Calculated properties

orthorhombic ReMoO$_{6}$ [Cmmm, no. 65], (100) in-plane biaxial strain of +1.5% by PBE => lattice constant a 7.359 Å, lattice constant b 13.01 Å, lattice constant c 7.703 Å, density 5.107 g/cm³, mean distance to the nearest neighbour 1.897 Å, shortest distance from Mo to its first shell of neighbours 1.893 Å
low cristobalite (SiO$_{2}$) by PBE => bulk modulus 15 GPa; vs expt.: bulk modulus 16.4 GPa (α-cristobalite, 298 K, adiabatic)